{"formula": "TlBi3O4Br2", "sg": "P4/mmm", "xc": "r2SCAN+rVV10", "energy of formation [eV per atom]": -1.3}
{"formula": "TmMgIn", "sg": "P-62m", "xc": "GGA-PBE", "energy of formation [eV per atom]": -0.4}
{"formula": "ZnMnCl4", "sg": "Cmcm, No. 63", "xc": "r2SCAN+U+rVV10", "energy of formation [eV per atom]": -1.5}
{"formula": "La3Co2Sn7", "sg": "Cmmm, No. 65", "xc": "r²SCAN", "energy of formation [eV per atom]": -0.6}
{"formula": "CePtIn4", "sg": "Cmcm", "xc": "r²SCAN", "energy of formation [eV per atom]": -0.7}
{"formula": "KTlPb", "sg": "P6_3/mmc, No. 194", "xc": "HSE", "energy of formation [eV per atom]": -0.1}
{"formula": "KNiRuF6", "sg": "P1, No. 1", "xc": "r²SCAN", "energy of formation [eV per atom]": -2.3}
{"formula": "YbSBr", "sg": "Pmmn, No. 59", "xc": "r2SCAN+rVV10", "energy of formation [eV per atom]": -2.0}
{"formula": "BeAl2GeO6", "sg": "P2_1, No. 4", "xc": "r²SCAN", "energy of formation [eV per atom]": -2.8}
{"formula": "Nb3BeGa", "sg": "Pmc2_1, No. 26", "xc": "r²SCAN", "energy of formation [eV per atom]": -0.3}
{"formula": "K2MnP", "sg": "P4/nmm, No. 129", "xc": "GGA-PBE", "energy of formation [eV per atom]": -0.3}
{"formula": "CsC8P", "sg": "C2/m, No. 12", "xc": "r2SCAN+rVV10", "energy of formation [eV per atom]": 0.0}